dangling-bond center Ga2In≡As• with added F near the interface of Al2O3-capped In0.5Ga0.5As(110), 1.0 Å into the In0.5Ga0.5As from interface 2, the lower (110) face of In0.5Ga0.5As against Al2O3 by HISS (remark: one site in one model; a metastable level in HSE06; a lower structure may be missing; the passivant also bonds to other atoms; the passivant doesn't stay bonded at the defect; the defect moves or rebonds away from this site; its depth differs with its charge; the same calculation in HSE06 missed its lab check) => Fermi level position above the In0.5Ga0.5As VBM where the stable charge state changes between 0 and -1 0.52 eV